## Ta2TiO6 (space group P42/mnm), (001) surface, 13.3 Å film
r2SCAN+rVV10 results
work function: 3.42 eV

## CrCo3, (0001) surface slab, around 8 angstroms thick, outermost cobalt swapped out for iron
GGA-PBEsol results
remark: doubtful
work function: 5.30 eV

## MoPd12 (space group Im-3), (001) surface, 7.3 Å film
GGA-PBEsol results
work function: 5.08 eV

## Y8RuCu2 (space group C2/m), (110) surface, 9.6 Å film
HSE06 hybrid DFT results
work function: 2.96 eV